Simulation summary

Within rev-vdW-DF2, the reaction Mo(CO)* → Mo* + CO* on Mo/N-terminated β-Mo2N(001) (remark: an earlier saddle may be higher) is found to have a net Bader charge on the adsorbate in the transition state of -0.74 e.